DFT results

Ge (Fd-3m) with B on 1.85% of the Ge sites (8.1×10²⁰ cm⁻³), periodic array of neutral dopants, at the undoped r2SCAN lattice, no spin-orbit coupling, conduction band edge taken at L | TASK on r2SCAN geometries (remark: not checked against measurements) | impurity scattering potential for holes (rms matrix element times cell volume) at q = 0.64 Å⁻¹ and 0.47 eV from the valence band edge 8 eV Å³
diamond (Fd-3m) with B on 1.56% of the C sites (2.8×10²¹ cm⁻³), periodic array of neutral dopants, at the undoped r2SCAN lattice, no spin-orbit coupling | r²SCAN (remark: not checked against measurements) | impurity scattering potential for holes (rms matrix element times cell volume) at q = 0.88 Å⁻¹ and 0.72 eV from the valence band edge 3 eV Å³
2H-MoTe2 (P63/mmc) with Ta on 3.12% of the Mo sites (4.1×10²⁰ cm⁻³), bulk layered crystal, periodic array of neutral dopants, at the undoped r2SCAN+rVV10 lattice, no spin-orbit coupling | r2SCAN on r2SCAN+rVV10 geometries (remark: not checked against measurements) | impurity scattering potential for holes (rms matrix element times cell volume) at q = 0.89 Å⁻¹ and 0.13 eV from the valence band edge 47 eV Å³
2H-MoSe2 (P63/mmc) with Nb on 2% of the Mo sites (3.2×10²⁰ cm⁻³), bulk layered crystal, periodic array of neutral dopants, at the undoped r2SCAN+rVV10 lattice, no spin-orbit coupling | TASK on r2SCAN+rVV10 geometries (remark: not checked against measurements) | impurity scattering potential for holes (rms matrix element times cell volume) at q = 0.44 Å⁻¹ and 0.25 eV from the valence band edge 120 eV Å³
As-site-doped GaAs (F-43m) with 6.9×10²⁰ C atoms per cm³ (3.12% of that sublattice), periodic neutral impurities, r2SCAN lattice of the undoped host, spin-orbit coupling neglected | r²SCAN (remark: not checked against measurements) | impurity scattering potential for holes (rms matrix element times cell volume) at q = 0.55 Å⁻¹ and 0.27 eV from the valence band edge 48 eV Å³